First-principles data

With DFT (PBEsol), we obtain for interstitial N at the metastable form of the coincidence interface of C54 TiSi2(001) with N-terminated wurtzite AlN(000-1) (one solute atom per 0.79 nm², matched at 4:9 surface cells, rotated by 0.1°, AlN strained by 2.5% and 1.9%, with a the shortest axis and c the longest) (remark: the same calculation in r2SCAN missed its lab check; an idealized interface, with no sites tried inside the AlN; the clean interface may be only metastable; the conductor would break within itself first; includes a transfer of charge that parted faces wouldn't have) a solute-induced change in the work of separation per solute atom in the Rice-Wang model, solute on the AlN side after fracture (negative = embrittling) of 1.36 eV. With LAK + defect scattering theory, we obtain for substitutional Ti on the Si site in Ni2Si [Pnma] (remark: not checked against measurements) an isotropic average of the dilute-limit defect resistivity per at.% of 20.4 μΩ cm per at.%. With LC-ωPBE-D3(BJ)/SMD//B3LYP-D4, we obtain for the reaction in which the F⁻ anion splits the Si–O bond of Si(OH)3–OZr(OH)3 (a cluster model of zirconium silicate) in water (3 further explicit waters, etchant at 1 mol/L, an alternative to the lowest path found, associative path) (remark: this method missed its lab check; the metal has fewer neighbors than in many solids, so may react far more easily than its film; the metal may hold too few waters; forms with a further bridge, which can be much lower, were left out) an activation free energy at 25 °C (largest rise from the reactants or any earlier minimum) of 67.3 kJ mol⁻¹. Calculations on an added Cu atom in a-Ta3N5 (Fermi level at mid-gap) with DFT (r2SCAN) (remark: not checked against measurements; a learned potential made the glass) yield an energetically favoured charge state of 1 e. With CCSD(T)//ωB97X-D3(BJ), we obtain for the gas-phase dissociative ionization e⁻ + TiHCl → TiCl + H⁺ + 2 e⁻ (remark: not checked against measurements) a thermochemical onset at 0 K of 16.49 eV. Calculations on an O atom (bonded to 3 In and 1 Zn at 2.08 to 2.27 Å) in low-density amorphous InGaZnO4 (4.75 g/cm³) (defect-free, quenched sample 3) with LAK on r²SCAN geometries (remark: such values missed their lab check; a learned potential made the glass) yield a ¹⁷O NMR quadrupolar coupling parameter C_Q of 1.73 MHz. Calculations on cubic perovskite Rh3ScB (r2SCAN structure) with LAK yield a ⟨vF⟩ of 3.36 ×10⁵ m/s. Calculations on Ni substituting for Si at the Σ5 (310)[001] symmetric tilt grain boundary in fluorite NiSi2 (one antisite atom per 0.92 nm²) with DFT (PBEsol) (remark: not checked against measurements; the fracture surfaces are metastable; the cut leaves faces that lie above the crystal's plain ones) yield a ΔW_sep per antisite atom (Rice-Wang, negative for embrittlement), antisite atom in its lowest-energy site on either fracture surface of -0.15 eV. Calculations on wurtzite ZnO with Ca on 25% of the cation sites ((0001) film at 0% biaxial strain, one quasi-random Zn36Ca12O48 cell, single domain) with DFT (r2SCAN) (remark: the same calculation in r2SCAN+rVV10 missed its lab check) yield a clamped-film piezoelectric coefficient d33,f along the film normal of 12.88 pm/V. With DFT (r2SCAN), we obtain for an O atom (bonded to 4 In; 3.83 Å from the defect) at interstitial H (charge -1; as H on metal; nearest metals In at 1.8 Å, In at 2.0 Å, In at 2.2 Å, In at 3.0 Å and In at 3.4 Å) in amorphous In2O3 (remark: not checked against measurements; a learned potential made the glass; usually not the lowest form at this charge; includes a lasting rearrangement of the glass; without the cell's charged background, about 0.2 eV higher per unit of positive charge; with the core hole its sign may differ) a ΔEB(O 1s, initial state) with respect to the pristine-film O average of 0.14 eV and a change in the atom's initial-state O 1s binding energy on introducing the defect of -0.06 eV. With r²SCAN+rVV10, we obtain for the P21/c monoclinic phase of HfO2 with Ce dopants occupying 6.25% of cation sites (clamped to the polar phase's (001) plane at +2% biaxial strain, in its own lowest orientation, one quasi-random Hf30Ce2O64 cell) a ρ of 9.880 g/cm^3 and an effective IR-active phonon frequency of 337 cm-1. With LAK + Boltzmann transport with a constant mean free path, we obtain for Sn2Au2Ba [P4/nmm] (r2SCAN structure) (remark: not checked against measurements) a Δρ⊥/ρ0 (orbital, averaged over three axes, Bλ = 100 T·nm) of 3.2 %, a Δρ⊥/ρ0 (orbital, averaged over three axes, Bλ = 1000 T·nm) of 65 %, an orbital Δρ∥/ρ0 averaged over three axes at Bℓ = 100 T·nm of 1.5 % and an orbital Δρ∥/ρ0 averaged over three axes at Bℓ = 1000 T·nm of 19 %. With DFT (r2SCAN), we obtain for polar orthorhombic Hf0.5Zr0.5O2 (space group 29) with a cation-site Si fraction of 6.25% ((111) film at -1% biaxial strain, one quasi-random Hf15Zr15Si2O64 cell, single domain, axis 1 the long one and 3 along the polarization as counted from fluorite) (remark: not checked against measurements) a stiffness coefficient C11 of 280 GPa, a stiffness coefficient C22 of 389 GPa, a stiffness coefficient C33 of 376 GPa, a stiffness coefficient C23 of 140 GPa, a stiffness coefficient C13 of 80 GPa and a stiffness coefficient C12 of 123 GPa. With r²SCAN+rVV10, we obtain for the reaction Al(CH3)3(g) → Al(CH3)2* + CH3* (dissociative adsorption; Al(CH3)2 goes to the P atom and CH3 to the Ga atom) at two bonded surface atoms (bare Ga and bare P) on adsorbate-free GaP(110) (1.25 nm² cell) a zero-point correction to the barrier height measured from the adsorbed reactants of 0.02 eV, a ΔE_ZPE of the TS, referenced to infinitely separated reactants of 0.06 eV, a zero-point vibrational energy (ZPVE) correction to the adsorption energy prior to reaction of 0.05 eV and a zero-point correction to the reaction energy (from the separated reactants to the product) of 0.06 eV. With r²SCAN+rVV10, we obtain for bis(ethylcyclopentadienyl)ruthenium adsorbed on a full inhibitor layer of benzotriazole (bound by benzotriazole + NH2* → C6H4N3* + NH3; 3.4 per nm²) on amorphous Si3N4 with 4.3 NH2 and 4.3 NH per nm² (1.16 nm² cell) (remark: one patch of a glass that a learned potential made; the slab has a lower form) a shortest Ru–H distance between the molecule and an inhibitor (Ru in the molecule, H in the inhibitor) of 3.19 Å, a vertical position of the precursor's Ru atom relative to the topmost non-hydrogen atom of the unperturbed layer, positive above of 1.7 Å and a Bader charge of the adsorbate of 0.00 e. Calculations on the ligand transfer O* + NbF5 → O-NbF4* + F*, which hands F to a top Al atom (originally bonded to 3 O) on clean α-Al2O3(0001) (1.37 nm² cell) with r²SCAN+rVV10 (remark: not checked against measurements; a higher saddle may lie on the way) yield an activation energy from the adsorbed state of 0.13 eV, a TS energy relative to separated reactants of -4.44 eV, an Ea,rev of 0.12 eV and an overall energy barrier (largest energy rise from any state to any later state) of 0.13 eV.